Calculated properties

formula	space group	system	method	calculated band gap E_g [eV]
KFr2SbH2F4	I4/mmm	-	PBEsol	1.76
Ag2SrSe2	P-3m1	-	HSE06	1.46
Al2Ga3P3Sb2	Imm2	-3% biaxial strain in the (001) plane, other dimensions held	HSE06	0.71
Ga2AgZr	P4/mmm	-	LDA	0.00
Pb2SnO4	P1	-	rVV10	1.78
Fe7Ga	I4/mmm	-1.5% biaxial strain in the (110) plane	PBEsol+SOC	0.00
TlPbRbBr6	P312	-	HSE06	2.35
NaGeCl3	R3c	+1.5% biaxial strain in the (0001) plane	HSE06	4.89